PET-OMat-S (machine-learned potential) run on Al2PAs (R3m) finished: softest optical mode frequency at q = 0 (negative if unstable) = 86.56 cm^-1
PET-MAD-S 1.6 (machine-learned potential) run on AuCu3-type ThSn3 (Pm-3m), -2% biaxial strain in the (001) plane finished: softest optical mode frequency at q = 0 (negative if unstable) = 57.43 cm^-1
PET-MAD-S 1.6 (machine-learned potential) run on Mg3SSe2 (Imm2) finished: softest optical mode frequency at q = 0 (negative if unstable) = 76.57 cm^-1
DFT-PBEsol run on Ga4Na (I4/mmm), -3.6% (001) biaxial strain finished: softest optical mode frequency at q = 0 (negative if unstable) = 68.68 cm^-1
SevenNet-l3i5 (machine-learned potential) run on LaZn3Si2 (P6/mmm) finished: softest optical mode frequency at q = 0 (negative if unstable) = 55.61 cm^-1
PET-MAD-S 1.6+D3(BJ) (machine-learned potential) run on 3R-GaSe finished: softest optical mode frequency at q = 0 (negative if unstable) = 58.09 cm^-1
PET-OMat-S (machine-learned potential) run on MnPdS2 (Pmm2) (remark: not the ground state) finished: softest optical mode frequency at q = 0 (negative if unstable) = 42.32 cm^-1
DFT-PBE run on wurtzite InSb (P63mc), +3% biaxial strain in the (11-20) plane, other dimensions held finished: softest optical mode frequency at q = 0 (negative if unstable) = 33.50 cm^-1
SevenNet-0 (machine-learned potential) run on SnGeSi2O8 (C2) finished: softest optical mode frequency at q = 0 (negative if unstable) = 61.37 cm^-1
PET-OMat-S (machine-learned potential) run on Cu3Li3PAs (P3m1) finished: softest optical mode frequency at q = 0 (negative if unstable) = 19.56 cm^-1
DFT (LDA) run on BiPtY (F-43m), uniaxial strain ∥ [001]: +1.6%, transverse dimensions constant finished: softest optical mode frequency at q = 0 (negative if unstable) = 119.3 cm^-1
DFT-PBEsol run on anatase-type ZrO2, under biaxial strain of -3% in the (110) plane, other dimensions fixed finished: softest optical mode frequency at q = 0 (negative if unstable) = 23.96 cm^-1, one-third of the trace of the high-frequency dielectric tensor = 4.484, long-wavelength index of refraction (isotropic average) = 2.117; vs measured: unstrained ZrO2 (phase not stated): electronic permittivity 4.84, refractive index 2.13
DFT-r2SCAN run on γ-CuBr, -1% (111) biaxial strain finished: softest optical mode frequency at q = 0 (negative if unstable) = 133.3 cm^-1
PET-MAD-S 1.6+D3(BJ) (machine-learned potential) run on Be3CS (P3m1) (remark: doubtful: it relaxed to a cell whose proportions differ from the given one's by over 8%) finished: softest optical mode frequency at q = 0 (negative if unstable) = 132.8 cm^-1
DFT-PBEsol run on 2H-GaP, uniaxial strain ∥ [11-20]: +1%, transverse dimensions constant finished: softest optical mode frequency at q = 0 (negative if unstable) = 73.69 cm^-1
PBE+U run on ZnCdO2 (P3m1), at 10 GPa finished: softest optical mode frequency at q = 0 (negative if unstable) = 51.42 cm^-1